First-principles data

According to HSE06, chalcopyrite copper indium sulfide [I-42d, no. 122] (under biaxial strain of +3% in the (001) plane) has a calculated band gap of 1.11 eV. In experiments on unstrained CuInS2 (chalcopyrite, I-42d), the band gap is 1.55 eV.

At the r²SCAN level, Hf4PtPd [P4/mmm] shows a resistivity from phonons at 300 K (in the basal plane) of 15.21 μΩ cm, a resistivity from phonons at 300 K (along c) of 21.39 μΩ cm, an electron-phonon coupling constant λ of 0.353 and an electrons' mean free path at 300 K of 8.191 nm.